Computed values

Within r2SCAN+rVV10//rev-vdW-DF2, the bond-breaking step that turns adsorbed Hf(NH3)I into adsorbed Hf(NH2)I plus hydrogen adatom on Hf/N-terminated HfN(100) (remark: this method puts whole depositions too far uphill) is found to have an energy change of the surface reaction, each species adsorbed on its own of -1.93 eV. Within optB88-vdW//rev-vdW-DF2, the Langmuir–Hinshelwood step H2* + O* → OH* + H* on the (10-15) surface of Ru precovered with 8.9 O per nm² (1.35 nm² surface supercell) (remark: not checked against measurements; the layer rearranges into a higher form than its reference, and a lower one may exist; the search may have missed a lower arrangement of the layer) is found to have an energy change of the surface reaction, each species adsorbed on its own of -0.71 eV. the reaction SiH3Cl* → SiH2Cl* + H* on Co/Si-terminated CoSi(100) precovered with 1.9 (Cp) per nm² (1.56 nm² surface supercell) was studied in rev-vdW-DF2 (remark: not checked against measurements; it may split as it lands), where its energy change of the surface reaction, each species adsorbed on its own equals -0.11 eV. Within HSE06-D3(BJ)//r2SCAN+rVV10, the reaction Br* + H* → HBr(g) (recombinative desorption) at neighbouring atoms of two dimers in one row (Ge-Br and Sn-H) on Ge(001) 2×1 surface without co-adsorbates (surface cell area 2.56 nm²) (remark: not checked against measurements) is found to have an energy change of reaction, final state = separated products of 1.56 eV. the reaction Ni(tmeda)* → Ni* + tmeda* on Ni/Si-terminated NiSi(010) (axes b < a < c) (tmeda: tetramethylethylenediamine) was studied in RPBE//rev-vdW-DF2 (remark: this method puts whole depositions too far uphill), where its energy change of the surface reaction, each species adsorbed on its own equals 0.40 eV. CH2C(CH2)NCCH2* dissociation into CH2CNCCH2* and CH2* on the Co/Si-terminated CoSi2(110) surface was studied in optB88-vdW//rev-vdW-DF2 (remark: not checked against measurements), where its energy change of the surface reaction, each species adsorbed on its own equals -0.13 eV. the reaction CH3NH* → CH2NH* + H* on Al-terminated Ni2Al3(10-11) was studied in r2SCAN+rVV10//rev-vdW-DF2 (remark: not checked against measurements), where its energy change of the surface reaction, each species adsorbed on its own equals 0.07 eV. Within RPBE//rev-vdW-DF2, the elementary step SiH4* → SiH3* + H* on Cl-covered Rh(211) with 5.6 preadsorbed Cl atoms per nm² (1.07 nm² surface supercell) (remark: not checked against measurements; an adsorbed state may be short-lived; only a state on top of the layer, and a chemisorbed one may have been missed; it may split as it lands) is found to have an energy change of the surface reaction, each species adsorbed on its own of -1.45 eV. The etch step (*Ge)GeCl3 + Cl2(g) → *GeCl + GeCl4(g) (Cl2 breaking the last Ge-Ge back bond; once the site has reacted with 2 HCl) on H-covered Ge(111) with one adatom bound to each topmost Ge (1.25 nm² supercell) was studied in RPBE//r2SCAN+rVV10 (remark: not checked against measurements; may include the relief of strain in an etched pit), where its overall reaction energy (isolated reactants to isolated products) equals -2.71 eV. Within rev-vdW-DF2, the reaction Al(Me-amd)(CH3)2* → Al(Me-amd)(CH3)* + CH3* on Al/Cu-terminated θ-CuAl2(101) (Me-amd: N,N'-dimethylacetamidinate) (remark: this method puts whole depositions too far uphill) is found to have an energy change of the surface reaction, each species adsorbed on its own of -0.17 eV. The reaction CH3* + H* → CH4(g) (recombinative desorption) at two bonded surface atoms (In-CH3 and N-H) on otherwise adsorbate-free InN(11-20) surface (surface cell area 1.40 nm²) was studied in rev-vdW-DF2//r2SCAN+rVV10 (remark: not checked against measurements; the surface rearranged as it relaxed), where its energy change of reaction, final state = separated products equals 0.90 eV, its E_rxn, adsorbed final state, no desorption equals 0.71 eV and its desorption energy of the gas-phase product equals 0.20 eV. The etch step (*Cl)(*O)(*OH)2AlCl2 → the surface without it + AlCl3(g) (AlCl3 leaving; once the site has reacted with 3 HCl) on unpassivated surface of amorphous Al2O3 (at the Al that starts bonded to O at 1.87, O at 1.94, O at 1.99, Cl at 2.25, Cl at 2.35 and Cl at 2.43 Å, whose 1.94 Å bond breaks, whose 1.87 Å bond breaks, whose 1.99 Å bond breaks, 1.11 nm² cell) was studied in HSE06-D3(BJ)//r2SCAN+rVV10 (remark: not checked against measurements; one patch of a glass that a learned potential made), where its ΔE for the reaction giving separated products equals 2.80 eV and its desorption energy E_des of the volatile product equals 2.63 eV.